{"compound": "TiGa", "space_group": "Cmcm", "method": "r²SCAN", "calculated band gap [eV]": 0.00}
{"compound": "rubidium sodium arsenide (RbNa₂As)", "space_group": "No. 225", "method": "r²SCAN", "calculated band gap [eV]": 1.12}
{"compound": "potassium lithium chromium fluoride (K₂LiCrF₆)", "space_group": "No. 123", "method": "HSE06", "calculated band gap [eV]": 5.13}
{"compound": "B3SeS4", "space_group": "P21/m", "method": "DD-r2SCANH with spin-orbit coupling", "calculated band gap [eV]": 2.88}
{"compound": "cesium protactinium selenide (CsPaSe₃)", "space_group": "No. 221", "method": "DD-r2SCANH with spin-orbit coupling", "calculated band gap [eV]": 1.29}
{"compound": "nickel mercury nitride (Ni₃HgN)", "space_group": "No. 221", "method": "r2SCAN+rVV10", "calculated band gap [eV]": 0.00}
{"compound": "TlSe-type KInS₂", "method": "HSE06", "calculated band gap [eV]": 3.27}
{"compound": "lithium neodymium titanium oxide (LiNdTiO₄)", "space_group": "No. 129", "method": "HSE06", "remark": "4f levels left out", "calculated band gap [eV]": 4.06}